We ran HSE06 on tetragonal YRhCoP2 (yttrium rhodium cobalt phosphide) (I-4m2) (at the lattice parameters of CaRhCoP2) and found that its mean density of states in a window of roughly ±0.2 eV centred on E_F is 0.206 states/eV per atom, its DOS spin polarization near E_F is 16.73 % and its maximum atom-resolved spin moment is 1.677 μB.